r²SCAN, from the Fermi surface gives BaZnGe [P63/mmc] a ⟨ħω_p⟩ of 1.84 eV. r²SCAN, from the Fermi surface predicts that MoRu$_{2}$ [C2/m] has a ⟨ħω_p⟩ of 5.55 eV.